Calculated properties

the reaction Rh(cyclo[C(CHCH3)CHCHCHCH])* → Rh* + cyclo[C(CHCH3)CHCHCHCH]* on Rh(211) by harmonic transition-state theory on optB88-vdW//rev-vdW-DF2 (remark: the same calculation in rev-vdW-DF2 missed its lab check on barriers; an adsorbate's ring lies on the surface, and has nearly left its metal; close to its periodic image, so may depend on the cell's size) => log10 of the forward rate constant in s⁻¹ (200 °C) 8.3, log10 of the forward rate constant in s⁻¹ (300 °C) 9.1, log10 of the forward rate constant in s⁻¹ (400 °C) 9.7
dissociation of adsorbed MoBr into adsorbed Mo and Br on Si-terminated hexagonal MoSi2(10-11) by harmonic transition-state theory on r2SCAN+rVV10//rev-vdW-DF2 (remark: the same calculation in rev-vdW-DF2 missed its lab check on barriers; no saddle, and the path may rise further) => log10 of the forward rate constant in s⁻¹ (200 °C) 3.2, log10 of the forward rate constant in s⁻¹ (300 °C) 5.0, log10 of the forward rate constant in s⁻¹ (400 °C) 6.2
the reaction CHCHCHCHCCH2C* + O* → CHCCHCHCCH2C* + OH* on Ir(100) by harmonic transition-state theory on r2SCAN+rVV10//rev-vdW-DF2 (remark: the same calculation in rev-vdW-DF2 missed its lab check on barriers) => log10 of the forward rate constant in s⁻¹ (200 °C, per site at unit coverages) -2.5, log10 of the forward rate constant in s⁻¹ (300 °C, per site at unit coverages) 0.3, log10 of the forward rate constant in s⁻¹ (400 °C, per site at unit coverages) 2.2, log10 of the backward rate constant in s⁻¹ (300 °C, per site at unit coverages) -5.1
reaction Al(Me-amd)I* → Al(Me-amd)* + I* on Al-terminated NiAl(100), Me-amd: N,N'-dimethylacetamidinate by harmonic transition-state theory on optB88-vdW//rev-vdW-DF2 (remark: the same calculation in rev-vdW-DF2 missed its lab check on barriers) => log10 of the forward rate constant in s⁻¹ (200 °C) 7.4, log10 of the forward rate constant in s⁻¹ (300 °C) 8.3, log10 of the forward rate constant in s⁻¹ (400 °C) 9.0, log10 of the backward rate constant in s⁻¹ (300 °C, per site at unit coverages) 7.0
*SiFI2 → *SiFI + *I on the Co/Si-terminated CoSi2(110) facet by harmonic transition-state theory on r2SCAN+rVV10//rev-vdW-DF2 (remark: the same calculation in rev-vdW-DF2 missed its lab check on barriers) => log10 of the forward rate constant in s⁻¹ (200 °C) 12.2, log10 of the forward rate constant in s⁻¹ (300 °C) 12.3, log10 of the forward rate constant in s⁻¹ (400 °C) 12.3, log10 of the backward rate constant in s⁻¹ (300 °C, per site at unit coverages) 9.3
Ru(acac)2(CO)2* → Ru(acac)2(CO)* + CO* step on ruthenium (0001) bearing 23.9 adsorbed B atoms per nm², 1.59 nm² cell, acac: acetylacetonate by harmonic transition-state theory on rev-vdW-DF2 (remark: this method missed its lab check on clean surfaces' barriers; the surface itself rearranges; the barrier may be too high, as the path starts above the reactants' lowest state; the saddle has no imaginary mode on a rigid slab; the search may have missed a lower arrangement of the layer; may be too fast, as any rise to the separated fragments isn't counted) => log10 of the forward rate constant in s⁻¹ (200 °C) 1.4, log10 of the forward rate constant in s⁻¹ (300 °C) 3.5, log10 of the forward rate constant in s⁻¹ (400 °C) 4.9
Al(CH3)3Cl_ads + NiCl_ads → Al(CH3)2Cl_ads + Ni(CH3)Cl_ads over Ni(111) by harmonic transition-state theory on r2SCAN+rVV10//rev-vdW-DF2 (remark: the same calculation in rev-vdW-DF2 missed its lab check on barriers; a bond is so stretched that an adsorbate may be little more than its pieces; the path may rise further; the path may not begin at the reactant's pose; only an estimate, as no saddle converged) => log10 of the forward rate constant in s⁻¹ (200 °C, per site at unit coverages) 12.7, log10 of the forward rate constant in s⁻¹ (300 °C, per site at unit coverages) 12.6, log10 of the forward rate constant in s⁻¹ (400 °C, per site at unit coverages) 12.6
SiF4* → SiF3* + F* on Si-terminated tetragonal WSi2(112) with 9.6 F/nm² preadsorbed, A = 1.24 nm² by harmonic transition-state theory on RPBE//rev-vdW-DF2 (remark: the surface itself rearranges; may include a further rebuilding of the surface) => log10 of the forward rate constant in s⁻¹ (200 °C) -17.9, log10 of the forward rate constant in s⁻¹ (300 °C) -12.8, log10 of the forward rate constant in s⁻¹ (400 °C) -9.2, log10 of the reaction probability per collision from the gas (300 °C, if the layer doesn't block it) -28.7
the reaction Al(C2H5)(EtCp)* → Al(C2H5)* + (EtCp)* on Al/Ru-terminated RuAl(110) by harmonic transition-state theory on r2SCAN+rVV10//rev-vdW-DF2 (remark: the same calculation in rev-vdW-DF2 missed its lab check on barriers; an adsorbate's ring lies on the surface, and has nearly left its metal; the slab's lower magnetic state isn't used) => log10 of the forward rate constant in s⁻¹ (200 °C) 9.7, log10 of the forward rate constant in s⁻¹ (300 °C) 10.4, log10 of the forward rate constant in s⁻¹ (400 °C) 10.8
the reaction Al(C2H5)3* → Al(C2H5)2* + C2H5* on Al-terminated θ-CuAl2(001) precovered with 1.1 iPr-amd per nm², 1.83 nm² cell, iPr-amd: N,N'-diisopropylacetamidinate by harmonic transition-state theory on RPBE//rev-vdW-DF2 (remark: the surface itself rearranges; the layer rearranges into a higher form than its reference, and a lower one may exist; no saddle was found on the path; may be too fast, as any rise to the separated fragments isn't counted; the reactant is unbound in this method, so this means little) => log10 of the forward rate constant in s⁻¹ (200 °C) 12.3, log10 of the forward rate constant in s⁻¹ (300 °C) 12.4, log10 of the forward rate constant in s⁻¹ (400 °C) 12.5
cleavage reaction N2H4(a) → 2 NH2(a) on the CO-covered Mo(110) facet (7.1 CO per square nanometre), A = 1.12 nm² by harmonic transition-state theory on optB88-vdW//rev-vdW-DF2 (remark: the same calculation in rev-vdW-DF2 missed its lab check on clean surfaces' barriers) => log10 of the forward rate constant in s⁻¹ (200 °C) 8.6, log10 of the forward rate constant in s⁻¹ (300 °C) 9.4, log10 of the forward rate constant in s⁻¹ (400 °C) 10.1, log10 of the backward rate constant in s⁻¹ (300 °C, per site at unit coverages) -11.7
the reaction SiClI2* → SiClI* + I* on Sc/Si-terminated ScSi(010) (axes c < a < b) by harmonic transition-state theory on RPBE//rev-vdW-DF2 (remark: further bonds break past the saddle) => log10 of the forward rate constant in s⁻¹ (200 °C) 11.7, log10 of the forward rate constant in s⁻¹ (300 °C) 11.8, log10 of the forward rate constant in s⁻¹ (400 °C) 11.9, log10 of the backward rate constant in s⁻¹ (300 °C, per site at unit coverages) 1.7
the reaction HN(CH3)2* → N(CH3)2* + H* on Al/Cu-terminated η2-CuAl(001) (axes b < c < a) by harmonic transition-state theory on optB88-vdW//rev-vdW-DF2 (remark: the same calculation in rev-vdW-DF2 missed its lab check on barriers) => log10 of the forward rate constant in s⁻¹ (200 °C) 5.7, log10 of the forward rate constant in s⁻¹ (300 °C) 7.0, log10 of the forward rate constant in s⁻¹ (400 °C) 8.0, log10 of the backward rate constant in s⁻¹ (300 °C, per site at unit coverages) 5.0, log10 of the reaction probability per collision from the gas (300 °C) 0.0
Co(Me-amd)(a) → Co(a) + Me-amd(a) on Co(0001), Me-amd: N,N'-dimethylacetamidinate by harmonic transition-state theory on optB88-vdW//rev-vdW-DF2 (remark: the same calculation in rev-vdW-DF2 missed its lab check on barriers; the saddle has no imaginary mode on a rigid slab) => log10 of the forward rate constant in s⁻¹ (200 °C) 11.0, log10 of the forward rate constant in s⁻¹ (300 °C) 11.3, log10 of the forward rate constant in s⁻¹ (400 °C) 11.6, log10 of the backward rate constant in s⁻¹ (300 °C, per site at unit coverages) 11.0
SiH4* scission to SiH3* + H* on Si-terminated PtSi (011) (axis convention b < a < c) precovered by 6.3 Cl nm⁻², A = 1.58 nm² by harmonic transition-state theory on r2SCAN+rVV10//rev-vdW-DF2 (remark: the same calculation in rev-vdW-DF2 missed its lab check on clean surfaces' barriers; the surface itself rearranges) => log10 of the forward rate constant in s⁻¹ (200 °C) 6.5, log10 of the forward rate constant in s⁻¹ (300 °C) 7.2, log10 of the forward rate constant in s⁻¹ (400 °C) 7.6, log10 of the backward rate constant in s⁻¹ (300 °C, per site at unit coverages) 7.5, log10 of the reaction probability per collision from the gas (300 °C, if the layer doesn't block it) -5.5
the reaction C2H5* → CH3* + CH2* on Si/Ti-terminated C54-TiSi2(131) (axes a < b < c) by harmonic transition-state theory on RPBE//rev-vdW-DF2 => log10 of the forward rate constant in s⁻¹ (200 °C) 1.5, log10 of the forward rate constant in s⁻¹ (300 °C) 3.7, log10 of the forward rate constant in s⁻¹ (400 °C) 5.2, log10 of the backward rate constant in s⁻¹ (300 °C, per site at unit coverages) 2.6